DFT results

Formula, Space group, Method, Volume [Å^3/atom]
CaGa5, F-43m, GGA-PBE, 20.7